Calculations on BaLa₂CuO₅ (I4/mcm) with r2SCAN meta-GGA yield a ρ_calc of 6.74 g cm⁻³.
With r2SCAN+U, we obtain for double perovskite La₂MnCrO₆ (remark: elastically unstable) a ρ_calc of 6.64 g cm⁻³.
Calculations on Li₂ZnSn (Fm3̄m) with r2SCAN meta-GGA (remark: elastically unstable) yield a ρ_calc of 4.91 g cm⁻³.
With r2SCAN meta-GGA, we obtain for Sr2AlRuO6 (R-3m) a ρ_calc of 5.51 g cm⁻³.
Calculations on ZnNiF₅ (C2/c) with r2SCAN+U (remark: elastically unstable) yield a ρ_calc of 4.47 g cm⁻³.
Calculations on LaAu₂Zn₂ (P4/nmm) with r2SCAN meta-GGA (remark: elastically unstable) yield a ρ_calc of 10.7 g cm⁻³.
With r2SCAN meta-GGA, we obtain for SrCuGaGe₂ (I4̄m2) a ρ_calc of 6.15 g cm⁻³.
Calculations on SrSnVO₅ (C2/c) with r2SCAN+U (remark: elastically unstable) yield a ρ_calc of 5.08 g cm⁻³.
With r2SCAN+U+rVV10, we obtain for MnSbF₂ (R3̄m) (remark: elastically unstable) a ρ_calc of 4.49 g cm⁻³.
With r2SCAN meta-GGA, we obtain for BaNpO3 (Pm-3m) a ρ_calc of 8.05 g cm⁻³.
Calculations on Sc2MgN (Cmcm) with r2SCAN meta-GGA yield a ρ_calc of 3.07 g cm⁻³.
With r2SCAN meta-GGA, we obtain for Sr2Ni3RhAs4 (P-4m2) a ρ_calc of 7.13 g cm⁻³.
With r2SCAN+U, we obtain for CuNi₂F₆ (C2/m) a ρ_calc of 4.81 g cm⁻³.
With r2SCAN+rVV10, we obtain for tetragonal CoSe (P4/nmm) a ρ_calc of 6.23 g cm⁻³. As measured, CoSe (NiAs type, P63/mmc) has a density of 7.65 g/cm³.
With r2SCAN+U, we obtain for Li2CuCo2O6 (C2/m) a ρ_calc of 4.94 g cm⁻³.
With r2SCAN+U, we obtain for SrCoTaO5 (C2/c) (remark: elastically unstable) a ρ_calc of 6.22 g cm⁻³.